Calculated properties

According to r2SCAN+rVV10, the reaction Zr-O + H2 → Zr-H + H-O of one molecule with one Zr-O bond in amorphous Zr2Al2O7 (at one 2.12 Å bond picked for a low transition state, with the attacked Zr bonded to 6 O, and the leaving O to 2 Al and 1 Zr at angles of 108° and 130° to the bond, before the molecule comes) (remark: a learned potential made the glass) has a Bader charge of the attacked Zr of 2.66 e and a Bader charge of the leaving O of -1.56 e.